Within r2SCAN+rVV10//rev-vdW-DF2, CCHC(C)CHCCHC* dissociation into CCHC(C)CHC* and CHC* on Ru(10$\bar{1}$1) (remark: not checked against measurements) is found to have a ΔE$_{rxn}$ (species adsorbed separately) of -0.25 eV.
Within RPBE//rev-vdW-DF2, the reaction hfac* → CHC(CF3)O* + CF3CO* on Ir(211) (hfac: hexafluoroacetylacetonate) (remark: not checked against measurements) is found to have a ΔE$_{rxn}$ (species adsorbed separately) of -0.75 eV.
the reaction SiFI* → SiI* + F* on Si-terminated tetragonal MoSi2(112) was studied in rev-vdW-DF2 (remark: not checked against measurements; the surface itself rearranges), where its ΔE$_{rxn}$ (species adsorbed separately) equals -0.31 eV.
The reaction O-H* + Ta(NtBu)(NMe2)3 → O-Ta(NtBu)(NMe2)2* + HNMe2 (Ta(NtBu)(NMe2)3 = (tert-butylimido)tris(dimethylamido)tantalum) on amorphous SiO$_{2}$ with 4.1 OH per 100 Å² of surface (1.45 nm² cell) was studied in HSE06-D3(BJ)//r2SCAN+rVV10 (remark: not checked against measurements; one patch of a glass that a learned potential made; the slab has a lower form), where its ΔE$_{r}$ for forming the adsorbed products from the non-interacting reactants equals -2.19 eV, its ΔE$_{rxn}$ (separated reactants → separated products) equals -1.52 eV, its reaction energy from the separated reactants to the separated products, with the surface annealed equals -1.66 eV and its reaction energy for desorption of the gaseous product equals 0.67 eV.
The reaction H(g) + H* → H2(g) (abstraction by a radical) at a surface Ge atom on H-covered Ge(110) (1.36 nm² cell) was studied in rev-vdW-DF2//r2SCAN+rVV10 (remark: not checked against measurements), where its ΔE$_{rxn}$ from the separated reactants to the separated products equals -1.71 eV, its reaction energy excluding product desorption (separated reactants to adsorbed products) equals -1.75 eV and its energy cost of desorbing the gaseous product from the surface equals 0.04 eV.
Within rev-vdW-DF2, the reaction CH3C(CH2)OH* → CH3C(CH)OH* + H* on Al-terminated RuAl(100) (remark: not checked against measurements) is found to have a ΔE$_{rxn}$ (species adsorbed separately) of 0.38 eV.
Within rev-vdW-DF2//r2SCAN+rVV10, the reaction pyrrole → NC4H4* + H* (by N-H scission) on clean (110) surface of molybdenum (1.12 nm² cell) (remark: not checked against measurements) is found to have an E(adsorbed products) − E(separated reactants), with the surface annealed of -2.65 eV.
Within r2SCAN+rVV10//rev-vdW-DF2, the reaction Ti(CH3)Cl3* → Ti(CH3)Cl2* + Cl* on Si-terminated C54-TiSi2(111) (remark: this method puts whole depositions too far uphill; a pose that displaces a surface atom is lower) is found to have a ΔE$_{rxn}$ (species adsorbed separately) of 0.28 eV.
Within HSE06-D3(BJ)//r2SCAN+rVV10, the reaction Mo(C6H6)2 → Mo(C6H6)* + C6H6 on amorphous HfO$_{2}$ with 6.7 OH per 100 Å² of surface (1.19 nm² cell) (remark: not checked against measurements; a structure isn't fully relaxed; one patch of a glass that a learned potential made) is found to have a ΔE$_{r}$ for forming the adsorbed products from the non-interacting reactants of 0.02 eV.
Within rev-vdW-DF2//r2SCAN+rVV10, the reaction [C2H5O]* + Hf(NMe2)4 → NMe2* + [C2H5O]Hf(NMe2)3 (Hf(NMe2)4 = tetrakis(dimethylamido)hafnium) at a full inhibitor layer of ethanol (bound by EtOH → C2H5O* + ½ H2; 4.7 per nm²) on clean (111) surface of copper (1.48 nm² cell) (remark: not checked against measurements; the separated products may be too high) is found to have a ΔE$_{rxn}$ (separated reactants → separated products) of 0.15 eV.
the dissociation of adsorbed CHCCCH$_{2}$CHCO into adsorbed CHCCCH$_{2}$CHC and O on Rh(211) was studied in r2SCAN+rVV10//rev-vdW-DF2 (remark: not checked against measurements; the slab's lower magnetic state isn't used), where its ΔE$_{rxn}$ (species adsorbed separately) equals -0.48 eV.
the reaction CCHCHCHC* → CHCHC* + CHC* on Si-terminated TaSi2(10-12) was studied in r2SCAN+rVV10//rev-vdW-DF2 (remark: not checked against measurements; the surface itself rearranges), where its ΔE$_{rxn}$ (species adsorbed separately) equals -0.72 eV.